FeB-type YNi (space group Pnma) | r2SCAN | median phonon energy weighted by contribution to the resistivity at 77 K 12 meV
SrAu2Ga2 (space group P4/nmm) | r2SCAN | median phonon energy weighted by contribution to the resistivity at 77 K 5.1 meV
Ba2IrO3 (space group Immm) | PBEsol + SOC | median phonon energy weighted by contribution to the resistivity at 77 K 13 meV
Pr-Cu-Al compound PrCu4Al8 (space group I4/mmm) | r2SCAN | median phonon energy weighted by contribution to the resistivity at 77 K 16 meV
Ba-Zn compound BaZn3 (space group Pmmn) | r2SCAN | median phonon energy weighted by contribution to the resistivity at 77 K 8.0 meV
Ca3Cu4Zn4 (space group I-43m) | r2SCAN | median phonon energy weighted by contribution to the resistivity at 77 K 11 meV
Nb3SiC (space group Cmcm) | r2SCAN | median phonon energy weighted by contribution to the resistivity at 77 K 20 meV
B19 WIr (space group Pmma) | r2SCAN | median phonon energy weighted by contribution to the resistivity at 77 K 17 meV
calcium nickel boride Ca3Ni7B2 (space group R-3m) | r2SCAN | median phonon energy weighted by contribution to the resistivity at 77 K 18 meV
niobium aluminum phosphide Nb5AlP2 (space group I4/mcm) | r2SCAN | median phonon energy weighted by contribution to the resistivity at 77 K 20 meV
barium niobium oxide Ba3Nb4O12 (space group Im-3m) | r2SCAN | median phonon energy weighted by contribution to the resistivity at 77 K 23 meV
tungsten digermanide (WGe2) (space group Pnma) | PBEsol + SOC | median phonon energy weighted by contribution to the resistivity at 77 K 16 meV